Calculated properties

When a V_N–Cl complex near the Al₂O₃/Al₀.₂₅Ga₀.₇₅N(0001) interface (1.5 Å into the Al0.25Ga0.75N from interface 1, the Ga face, (0001), of Al0.25Ga0.75N against Al2O3) is calculated with HISS (remark: one site in one model; the defect moves or rebonds away from this site; not checked against measurements), the energy gain on capture of a free Cl atom (positive if bound) without change of the charge state +2 is 2.39 eV, the energy gain on capture of a free Cl atom (positive if bound) without change of the charge state +1 is 0.39 eV and the Cl binding energy relative to the gas-phase atom (positive when bound, EF midway between the VBM and CBM of Al₀.₂₅Ga₀.₇₅N) is 2.15 eV.

When the solution-phase oxidation by HO₂⁻ of the Si–Si linkage in SiH₂(SiH₃)–SiH₃ (a cluster mimicking silicon, with water as solvent) (no further explicit waters, etchant at 1 mol/L, multistep oxidation) is calculated with DLPNO-CCSD(T)/CBS//B3LYP-D4 plus ωB97M-V/SMD solvation (remark: this method missed its lab check; the change with temperature is unreliable; with so few waters the barrier may be far off), the log10(k_Eyring/s⁻¹) per bond at 80 °C with 1 mol/L etchant is 7.2.

When one additional H atom incorporated in an amorphous Ru₈₀P₂₀ matrix (in one cell, at the most stable site, with nearby atoms Ru 1.87, Ru 1.89, Ru 1.97, Ru 2.04, Ru 2.05 Å away, without zero-point energy) is calculated with r2SCAN (remark: this method missed its lab check on diffusion barriers; a learned potential made the glass), the ΔE_sol per atom from H₂(g) at the lowest-energy site is 0.07 eV.

We ran LAK on r²SCAN geometries on an O atom (bonded to 1 Ga and 3 Zn; 2.83 Å from the defect) at an O vacancy holding one H (charge +1; as H on metal; the missing O was bonded to 1 Ga and 2 Zn; nearest metals Ga at 1.8 Å, Zn at 1.9 Å, Zn at 2.4 Å, Zn at 3.3 Å and Zn at 3.6 Å) in amorphous GaZnO_x (Ga/Zn = 1/5) (remark: such values missed their lab check; a learned potential made the glass; the sign means little, as η is near 1) and found that its C_Q(¹⁷O) is 1.98 MHz.